Simulation summary

C8P2O5 (#155); r2SCAN+rVV10; net magnetization 0.00 μB per atom
CdGeSeBr2 (#36); r2SCAN+rVV10; net magnetization 0.00 μB per atom